Calculations on h-ditungsten trinitride (+3.6% uniaxial strain along [0001]) with optB86b-vdW yield a volume of 11.7 Å³/atom.

With DFT (r2SCAN), we obtain for Al1 As1 In2 P2 [Cm] a volume of 24.6 Å³/atom.